Computed values

With r2SCAN+rVV10, we obtain for a freestanding (110)-oriented rutile SnO2 (P42/mnm) film 3 cation layers thick (nothing adsorbed on either face) (remark: not checked against measurements) a surface stress f along the 3.20 Å cell axis (f > 0 for tension) of 2.70 N/m, a surface stress perpendicular to the 3.20 Å cell edge (tensile positive) of -1.58 N/m and an abs. shear surface stress (along the 3.20 Å cell axis) of 0.00 N/m.